Calculated properties

Na₂Ni₃O₅ [P1̄, triclinic]; Boltzmann equation in r2SCAN+U; wave-like tunneling fraction of the lattice thermal conductivity at 300 K from the Boltzmann transport equation with r2SCAN+U: 5.33 %; mean relative phonon linewidth at 300 K (r2SCAN+U): 1.3 %